DFT-r2SCAN predicts that Mn substituting for Cu at the (211) twin boundary in θ-CuAl2 (1.36 solute atoms per nm²) (remark: may include another fault beside the boundary) has a minimum Mn-Cu distance of 2.39 Å, a minimum Mn-Al distance of 2.47 Å and a Δδ<sub>n</sub> (normal expansion, relative to clean GB) of 0.00 Å.
LAK on r2SCAN geometries gives a Zn atom (bonded to 5 O; 3.38 Å from the defect) at interstitial H (charge -1; as a hydroxyl; nearest metals Ga at 2.4 Å, Ga at 2.5 Å, Zn at 2.5 Å, Ga at 2.7 Å and Ga at 2.9 Å) in amorphous Ga-Zn-O with Ga:Zn = 1:1 (remark: such values missed their lab check; a learned potential made the glass; metals trap two of the electrons, and in HSE06 such forms are almost never as stable as charge +1; includes a lasting rearrangement of the glass) a zinc-67 quadrupolar coupling C_Q of -12.6 MHz.
DFT-HSE06 gives N on O's site in Si2N2O (Cmc21) (charge +1, spin 1, about Cs symmetry, nucleus: Si with 1 O at 1.62 Å and 3 N at 1.71 to 1.74 Å, 3.57 Å from the atom with the most spin, mean of 2 alike) (remark: HSE06, which gave the structure, may spread the hole too far; the isotropic part lacks core polarization) an isotropic part of the ²⁹Si hyperfine tensor of 1.79 MHz and a b(²⁹Si) (A∥ = a + 2b) of -0.26 MHz.
DFT-r2SCAN predicts that an O atom (bonded to 1 In and 2 Ga; 2.55 Å from the defect) at an O vacancy holding one H (charge -1; as H on metal; the missing O was bonded to 1 In, 1 Ga and 1 Zn; nearest metals Zn at 1.5 Å, Ga at 1.6 Å, In at 2.4 Å, Ga at 3.1 Å and Zn at 3.3 Å) in amorphous In-Ga-Zn-O (In:Ga:Zn = 1:3:2) (remark: not checked against measurements; a learned potential made the glass; the structure isn't a minimum in HSE06; metals trap two of the electrons, and in HSE06 such forms are almost never as stable as charge +1; without the cell's charged background, about 0.2 eV higher per unit of positive charge; with the core hole its sign may differ) has an initial-state ΔBE(O 1s) vs. the O mean in the defect-free film of 0.61 eV and an initial-state chemical shift of the O 1s XPS binding energy from the same atom's defect-free value of 0.34 eV.
transition-state theory on optB88-vdW//r2SCAN+rVV10 gives the reaction iPrOH → OiPr* + H* (by O-H scission, opening one of the surface's Si-O bonds; iPrOH = isopropanol) on amorphous SiO2 with 4.1 OH per nm² (1.45 nm² cell, gas at 10 Pa) (remark: r2SCAN+rVV10 missed its lab check on sticking probabilities; a higher saddle may lie on the way; a lower path may exist; one patch of a glass that a learned potential made; the product can fall back, so it assumes a further step that takes 1 s; the slab has a lower form; with estimated vibrations) a log10 of the net rate per site in s⁻¹ at 150 °C, for this reaction in the absence of competing ones of -3.9, a log10 of the net rate per site in s⁻¹ at 250 °C, for this reaction in the absence of competing ones of -4.4, a log10 of the net rate per site in s⁻¹ at 350 °C, for this reaction in the absence of competing ones of -5.8 and a log10 of the net rate per site in s⁻¹ at 450 °C, for this reaction in the absence of competing ones of -6.8.
ωB97M-V//ωB97X-D3(BJ) predicts that the CoF⁻ + NH<sub>2</sub> dissociation channel of gas-phase CoF(NH<sub>2</sub>)⁻ (remark: not checked against measurements) has a dissociation energy at 0 K of 3.49 eV.
HSE06 ΔSCF on r2SCAN geometries predicts that a H interstitial (H<sub>i</sub>) in tetragonal ZrSiO<sub>4</sub> (I4<sub>1</sub>/amd) (charge -1, atom: O with 1 Si at 1.71 Å and 2 Zr at 2.14 to 2.26 Å, 3.3 Å from the defect) (remark: such values missed their lab check) has an O 1s BE shift vs. pristine crystal of -0.94 eV.
DFT-r2SCAN gives a N interstitial (N<sub>i</sub>) in monoclinic ZrO<sub>2</sub> (P2<sub>1</sub>/c) (charge +2, C1 symmetry) a ⟨d(N–O)⟩ over 2 O neighbors of the defect N of 1.367 Å and a total magnetic moment (spin contribution) of 1 μB.
LAK + a Boltzmann-Landauer line model gives a polycrystalline C54 TiSi2 interconnect line with a 1 nm nonconducting liner (trench twice as deep as wide, 295 K, diffuse walls, no grain boundaries) (remark: not checked against measurements; some of the line model's inputs missed their lab checks) a resistance per length, 12 nm wide trench of 824 Ω/μm.
DFT-r2SCAN gives In on C's site next to a vacancy of C in C (Fd-3m) (in the lowest form on its migration path) (remark: this method missed its lab check) a lowest eigenvalue of the elastic dipole tensor in charge state +1, with the Fermi level at the VBM (positive for lattice expansion) of 2.8 eV, an intermediate principal component of the defect elastic dipole in charge state +1, Fermi energy at the valence-band maximum, positive for a defect that expands the host of 37.9 eV and a largest eigenvalue of the defect force-dipole tensor at charge +1, with the Fermi level at the valence band edge (positive when the defect expands the lattice) of 37.9 eV.
HISS gives a Si3≡Si• dangling bond near the SiO<sub>2</sub>/Si(001) interface, model 3 (0.8 Å into the Si from interface 2, total charge +1, reaction: Si-H + H in a bond of the channel → bare Si + H2) (remark: one path at one site in one model; the H2 is bound to the site; the reactants have a lower arrangement; the same calculation in HSE06 missed its lab check) a reactant-state energy measured from the separated neutral dangling bond, H<sub>2</sub> in vacuum and a hole at the valence band maximum of silicon of -0.59 eV.
r2SCAN+rVV10 gives the reaction B-N + NH3 → B-NH2 + H-N of one molecule with one B-N bond in amorphous sp²-BN (at one 1.46 Å bond picked as typical, with the attacked B bonded to 3 N, and the leaving N to 3 B at angles of 106° and 128° to the bond, at the transition state) (remark: the glass is a bond-switching model; other bonds change too; the highest of 2 saddles) a net atomic charge on the attacked B (Bader) of 2.27 e, a Bader charge on the leaving N atom of -2.09 e, a q<sub>Bader</sub>(N of the molecule) of -1.52 e and a Bader effective charge of the H atom that undergoes transfer of 0.48 e.
DFT (LDA) predicts that polar orthorhombic (Pca21) Hf0.5Zr0.5O2 with uncompensated vacancies on 1.56% of the O sites (stress-free, one quasi-random Hf16Zr16O63 cell, uniform polarization reversal through the tetragonal structure) (remark: the same calculation in r2SCAN+rVV10 missed its lab check; real films switch at far lower fields) has an intrinsic switching field from the maximum slope of the energy path, forward of 14.6 MV/cm and an E<sub>c</sub>,int from the path's maximum slope, backward direction of 14.4 MV/cm.
r2SCAN+rVV10 gives initially clean AlN(10-10) with 1.1 nm⁻² of N replaced, each by 3 F (0.93 nm² cell) (remark: from a provisional projection) an average Al-N back-bond ICOHP before surface modification (bonds that stay intact, surface Al that receives 1 added F) of -5.81 eV and a final-state average ICOHP of the unbroken back bonds to N of surface Al atoms having 1 added F neighbors of -5.65 eV.
B2GP-PLYP-D3(BJ)//ωB97X-D3(BJ) gives dissociative electron attachment to gas-phase GeF<sub>3</sub>(OH) yielding F⁻ and GeF<sub>2</sub>(OH) (remark: not checked against measurements) a thermodynamic energy threshold E<sub>thr</sub> at 0 K of 1.99 eV.
r2SCAN+rVV10 gives Mo adatom on free-standing 1H-WS<sub>2</sub> monolayer with a WS_3 vacancy cut from the upper face, one W removed with three of its S neighbours (remark: not checked against measurements; the top is a crossing of two electronic states; assumes that the spin changes freely; leaving the opening costs more) a ΔE‡ for downward passage through the sheet, relative to the landing site on the upper face of 0.15 eV, an energy barrier for penetration through the sheet from below, measured from the landing site of 0.85 eV and a cross-layer diffusion barrier from the global-minimum site of 0.86 eV.
PBE0-D3(BJ)//ωB97X-D3(BJ) gives gaseous Si(OMe)3(OAc) (name: (acetato)trimethoxysilane) (remark: not checked against measurements) an IE_v of 9.80 eV and an adiabatic ionization energy of 9.09 eV.
r2SCAN+rVV10 gives the ligand transfer F* + BCl3 → Cl* + BFCl2, which hands Cl to a top Hf atom (originally bonded to 5 F and 1 O) on a-HfO<sub>2</sub> with an areal fluorine density of 6.7×10¹⁴ cm⁻² (1.19 nm² cell) (remark: one patch of a glass that a learned potential made; the surface is metastable, as it has a lower form) a ZPE correction to the activation energy from the adsorbed state of -0.04 eV, a ZPE(TS) − ZPE(separated reactants) of 0.01 eV, a change in zero-point energy on adsorption, before reaction of 0.04 eV and a change in zero-point energy from the separated reactants to the separated products of 0.02 eV.
harmonic transition-state theory on r2SCAN+rVV10//rev-vdW-DF2 predicts that the reaction cyclo[CH(Si)CHCHCHCH]* → (Cp)* + Si* on Si-terminated Mo3Si(110) (remark: the same calculation in rev-vdW-DF2 missed its lab check on barriers) has a log10(k<sub>1</sub>/s⁻¹), forward step, T = 200 °C of 9.8, a log10(k<sub>1</sub>/s⁻¹), forward step, T = 300 °C of 10.3, a log10(k<sub>1</sub>/s⁻¹), forward step, T = 400 °C of 10.6 and a log10 of the reverse rate constant in s⁻¹ at 300 °C, per site at unit coverages of 7.2.
r2SCAN+rVV10//rev-vdW-DF2 predicts that BHCl<sub>2</sub>(a) → BCl<sub>2</sub>(a) + H(a) on the Rh(211) facet (remark: not checked against measurements; the slab's lower magnetic state isn't used) has a reaction energy for separately adsorbed reactants and products of -0.32 eV.
scalar-relativistic Hartree-Fock predicts that an isolated pair of neutral Al and Tl atoms (lowest electronic state found, head-on collision, by centre-of-mass energy) (remark: not checked against measurements) has a minimum internuclear distance at a collision energy of 300 eV of 0.823 Å, a minimum internuclear distance at a collision energy of 1000 eV of 0.575 Å and a minimum internuclear distance at a collision energy of 3000 eV of 0.400 Å.
HSE06 on r2SCAN+rVV10 geometries predicts that polar orthorhombic (Pca21) HfO<sub>2</sub> with Ce on 6.25% of the cation sites ((111) film at +3% biaxial strain, one quasi-random Hf30Ce2O64 cell) (remark: not checked against measurements) has a calculated energy band gap (counting any defect levels) of 3.9 eV.
r2SCAN+rVV10//rev-vdW-DF2 predicts that the reaction ScBr* → Sc* + Br* on Al/Sc-terminated Al3Sc(111) precovered with 13.8 Al per nm² (1.16 nm² cell) (remark: the same calculation in rev-vdW-DF2 missed its lab check on clean surfaces' barriers) has a barrier height from the adsorbed reactant to the transition state of 1.42 eV, a reverse barrier referenced to the products adsorbed separately of 0.13 eV and a ΔE<sub>TS</sub> relative to the clean surface (gas-phase reference for both) of 0.78 eV.
RPBE + defect scattering theory predicts that a S interstitial (S<sub>i</sub>) in cubic AlNi (Pm-3m) (remark: not checked against measurements) has a residual resistivity increase per at.% of defects, dilute limit of 13.5 μΩ cm per at.%.
PBE0-D3(BJ)/SMD//B3LYP-D4 gives the Si-N cleavage reaction in silicon nitride wet etching by aqueous OH⁻ (model cluster SiF<sub>3</sub>-N(SiH<sub>3</sub>)<sub>2</sub>) (3 further explicit waters, etchant at 1 mol/L, associative path) (remark: this method missed its lab check) a ΔG(separated reactants → reactant complex) at 25 °C of 35.0 kJ mol⁻¹, a Gibbs free energy at 25 °C of adduct intermediate Int1 referenced to the infinitely separated reactants of -72.0 kJ mol⁻¹, a ΔG of TS2 vs. separated reactants (Si–O formation, 25 °C) of -24.6 kJ mol⁻¹, a Gibbs energy ΔG of the 2nd intermediate (addition complex) relative to the infinitely separated reactants at 25 °C of -28.5 kJ mol⁻¹, a ΔG(separated reactants → TS3, 25 °C) for Si–N cleavage coupled with 2 H transfers of 10.2 kJ mol⁻¹ and a Gibbs free energy change from the separated reactants to the product complex at 25 °C of -87.0 kJ mol⁻¹.
rev-vdW-DF2//r2SCAN+rVV10 gives the reaction Si2Cl6 → Si2Cl5* + Cl* at a full inhibitor layer of (dimethylamino)trimethylsilane (bound by SiMe3(NMe2) → SiC5H14N* + ½ H2; 2.0 per nm²) on bare W(110) surface (1.48 nm² cell) (remark: not checked against measurements; from a constrained structure, not a true saddle; the inhibitors move aside, over an unknown barrier; the top may be a constrained point on the way into the layer) an energy of the transition state with respect to the separated reactants of 0.84 eV and a ΔE‡ shift of the TS level by the inhibitor (inhibited − uninhibited, best site on each) of 1.38 eV.
ωB97M-V//r2SCAN+rVV10 predicts that the etch step *GaCl2 + HF(g) → *GaCl2-F + H (on 1 N) (HF splitting its H-F bond) on GaN(0001), with three Cl for every four top Ga atoms (1.05 nm² cell) (remark: not checked against measurements; a barrierless path may exist; a higher saddle may lie on the way; other bonds change too; the polar slab has an unscreened field; the product isn't quite the equation's; the saddle covers only a later part of the step; the saddle covers only part of the step) has a backward reaction barrier of 0.66 eV.
rev-vdW-DF2 predicts that Ru(acac)3* → Ru(acac)2* + acac* on Ru(0001) (acac: acetylacetonate) (remark: this method puts whole depositions too far uphill; an adsorbed state has a lower form, perhaps behind a barrier) has a reaction energy for separately adsorbed reactants and products of -1.91 eV.
r2SCAN+rVV10 gives HF-adsorbed Si(100) (θ = 1.7 HF/nm², clean starting surface: p(2×2), buckled dimers) (1.18 nm² cell) a ⟨q<sub>Bader</sub>⟩, added F, CN_Si = 1 of -0.88 e and a mean length of the F-Si bonds formed by added F with Si coordination number 1 of 1.610 Å.
DFT-r2SCAN gives the vacancy–H complex (V<sub>Sn</sub>–H<sub>i</sub>) in cassiterite (SnO<sub>2</sub>) (charge -3, C1 but nearly Cs symmetry) (remark: further local modes may be missing) a H–O bond length at the defect of 0.982 Å, a d(H···O) from the defect H to the closest acceptor it faces of 2.358 Å and a total magnetic moment (spin contribution) of 0 μB.
rev-vdW-DF2//r2SCAN+rVV10 gives the reaction O-H* + Ru(EtCp)2 → O-Ru(EtCp)* + EtCpH (Ru(EtCp)2 = bis(ethylcyclopentadienyl)ruthenium) on OH-terminated amorphous InGaZnO<sub>4</sub> (6.9 OH nm⁻²) (1.16 nm² cell) (remark: not checked against measurements; one patch of a glass that a learned potential made; the slab has a lower form) an energy change of reaction from isolated reactants to adsorbed products of 0.10 eV, a ΔE, separated reactants → separated products of 1.79 eV, an overall reaction energy, separated reactants to separated products (annealed surface) of 1.50 eV and a gaseous product desorption energy of 1.69 eV.
PBEsol ΔSCF on r2SCAN+rVV10 geometries predicts that a C atom (bonded to H, C and 2 Co, and to Ir of the surface) of intact adsorbed dicobalt hexacarbonyl tert-butylacetylene on Ir(111)-(2×2) with 0.25 ML of O in fcc sites (coverage 0.98 per nm²) (remark: not checked against measurements; at best metastable, as a reacted form is lower) has a core-level C 1s binding-energy shift (relative to C bonded to H, C and 2 Co in gaseous CCTBA, after adding the adsorbate-free surface's work function) of -0.11 eV.